Simulation summary

When the reaction N-H* + MoCl5 → N-MoCl4* + HCl at a full inhibitor layer of octylphosphonic acid (bound by OctPO3H2 + NH2* → PC8H18O3* + NH3; 4.3 per nm²), less one molecule per cell, on amorphous Si3N4 film surface with NH2 and NH site densities of 4.3 and 4.3 nm⁻², respectively (in-plane cell area 1.16 nm², pressure of the gas 10 Pa) is calculated with transition-state theory on HSE06-D3(BJ)//r²SCAN+rVV10 (remark: not checked against measurements; a higher saddle may lie on the way; from a constrained structure, not a true saddle; its edge-sharing tetrahedra may be unusually reactive; one patch of a glass that a learned potential made; the reference layer relaxed to a lower form; the slab has a lower form; with estimated vibrations), the log10[k(400 °C)/s⁻¹] for the adsorbed precursor state reacting is -14.9.

We ran transition-state theory on HSE06-D3(BJ)//r²SCAN+rVV10 on the reaction [C4H9O3P]H* + Hf(NMe2)4 → [C4H9O3P]Hf(NMe2)3* + HNMe2 (Hf(NMe2)4 = tetrakis(dimethylamido)hafnium) at a full inhibitor layer of butylphosphonic acid (bound by BuPO3H2 + OH* → PC4H10O3* + H2O; 0.7 per nm²) on methylated a-SiO2 slab modeling SiOCH, bearing 2.8 Si-CH3 groups and 1.4 OH groups per nm² (in-plane cell area 1.45 nm², pressure of the gas 10 Pa) (remark: not checked against measurements; from a constrained structure, not a true saddle; one patch of a glass that a learned potential made; the slab may have a lower form; with estimated vibrations) and found that its log10[k(250 °C)/s⁻¹] for the adsorbed precursor state reacting is 12.1, its log10 of the backward rate constant (s⁻¹) at 250 °C is -2.7 and its base-10 logarithm of the reactive sticking coefficient, 250 °C is -0.2.

We ran transition-state theory on rev-vdW-DF2//r²SCAN+rVV10 on the reaction O-H* + HfCp2Cl2 → O-Hf(C5H5)Cl2* + CpH (HfCp2Cl2 = dichlorobis(cyclopentadienyl)hafnium) at a full inhibitor layer of acetylacetone (enol) (bound by Hacac + OH* → C5H7O2* + H2O; 3.3 per nm²) on amorphous HfO2 film surface with an areal OH density of 6.7/nm² (in-plane cell area 1.19 nm², pressure of the gas 10 Pa) (remark: not checked against measurements; from a constrained structure, not a true saddle; one patch of a glass that a learned potential made; with estimated vibrations) and found that its log10[k(250 °C)/s⁻¹] for the adsorbed precursor state reacting is -27.5.

When the reaction SiH2(NEt2)2 → SiH(NEt2)2* + H* (SiH2(NEt2)2 = bis(diethylamino)silane) at a full inhibitor layer of (dimethylamino)trimethylsilane (bound by SiMe3(NMe2) → SiC5H14N* + ½ H2; 2.0 per nm²) on bare W(110) (1.48 nm² cell, gas at 10 Pa) is calculated with transition-state theory on optB88-vdW//r²SCAN+rVV10 (remark: not checked against measurements; from a constrained structure, not a true saddle; the inhibitors move aside, over an unknown barrier; the top may be a constrained point on the way into the layer; with estimated vibrations), the log10[k(250 °C)/s⁻¹] for the adsorbed precursor state reacting is 6.0.

When the reaction Mo(CO)6 → Mo(CO)5* + CO at a full inhibitor layer of CF3COOH (bound by CF3COOH + OH* → C2O2F3* + H2O; 3.6 per nm²), less one molecule per cell, on amorphous Al2O3 with 7.2 OH per nm² (1.11 nm² cell, gas at 10 Pa) is calculated with transition-state theory on optB88-vdW//r²SCAN+rVV10 (remark: not checked against measurements; one patch of a glass that a learned potential made; the slab has a lower form; with estimated vibrations), the log10[k(250 °C)/s⁻¹] for the adsorbed precursor state reacting is -3.0.

We ran transition-state theory on rev-vdW-DF2//r²SCAN+rVV10 on the reaction Ru(dmbd)(CO)3 → C9H9O3Ru* + H* (by C-H scission; Ru(dmbd)(CO)3 = tricarbonyl(2,3-dimethylbutadiene)ruthenium) at a full inhibitor layer of acetylacetone (enol) (bound by Hacac → C5H7O2* + ½ H2; 2.5 per nm²), less one molecule per cell, on clean Ru(0001) surface (in-plane cell area 1.57 nm², pressure of the gas 10 Pa) (remark: not checked against measurements; the inhibitors move aside, over an unknown barrier; with estimated vibrations) and found that its log10[k(250 °C)/s⁻¹] for the adsorbed precursor state reacting is 9.8.